r²SCAN+rVV10 with PBEsol's Born charges and ε∞ gives a rutile (101) TiO$_{2}$/SnO$_{2}$ SL (3 and 1 cation planes in turn, stress-free, space group Pc, the ideal rutile cell's axes, single domain at 0 K and fixed strain) (remark: this method missed its lab check; the rutile cell can't hold a distortion that may lower it; a very soft mode makes the permittivity uncertain normal to the layers; functionals disagree on whether it's polar; undoped rutile TiO2 comes out much too soft) a lowest principal static permittivity of 41.5, a middle principal static permittivity of 100 and a highest principal static permittivity of 650.
ωB97M-V//r²SCAN+rVV10 predicts that the etch step *Al + *OH + HI(g) → *Al-I + H2O(g) (HI turning OH into H2O) on amorphous Al$_{2}$O$_{3}$ surface with 7.2 OH nm⁻² (simulation cell with a 1.11 nm² cross-section parallel to the surface) (remark: not checked against measurements; a better way to the gas may need less; one patch of a glass that a learned potential made; other bonds change too; the surface is metastable, as it has a lower form) has a desorption energy of the gaseous product of 0.60 eV.
TASK predicts that B_Si near the nitrided SiO$_{2}$/4H-SiC(11$\bar{2}$0) heterointerface (depth 1.9 Å in 4H-SiC, interface 1) (remark: one site in one model; one charge is only metastable; the same calculation in HSE06 missed its lab check) has a transition level above valence band of 4H-SiC (+1/0) of -0.46 eV.
DD-PBE0 on HSE06 geometries gives the Ti$_\text{i}$ defect in GaAs (charge +2, spin 1, about C3v symmetry, nucleus: Ti with 4 Ga at 2.66 to 2.71 Å and 6 As at 2.79 to 2.87 Å, part of the defect and with the most spin) (remark: not checked against measurements) a quadrupole coupling eQVzz/h of ⁴⁷Ti of 24.2 MHz.